{"formula": "MgBa₂C₆O₆N₆", "sg": "#148", "case": "element: C", "xc": "r2SCAN-L", "change of ¹³C's mean shielding with volume [ppm per %]": -0.23, "largest span of ¹³C's shielding [ppm]": 116}